Within DFT-r2SCAN, RuNiMgP2 (I-4m2) is found to have an E_form of -0.61 eV/atom.
Ga2Fe2LaB (P4/mmm) was studied in DFT-r2SCAN, where its E_form equals -0.34 eV/atom.
AgPdZr (P6_3/mmc) was studied in DFT-r2SCAN, where its E_form equals -0.42 eV/atom.
Cu3Mg(OH)6Cl2 (P-3m1) was studied in r²SCAN+U+rVV10, where its E_form equals -1.25 eV/atom.
Within DFT-r2SCAN, Zn4La2Ge3Si (P-4m2) is found to have an E_form of -0.49 eV/atom.
Within r²SCAN+rVV10, CrBi2Tl3Te6 (C2/m) is found to have an E_form of -0.35 eV/atom.
GdRb3O3 (C2/m) was studied in r²SCAN+rVV10, where its E_form equals -2.07 eV/atom.
Within DFT-r2SCAN, Zn5Ni (Amm2) is found to have an E_form of -0.10 eV/atom.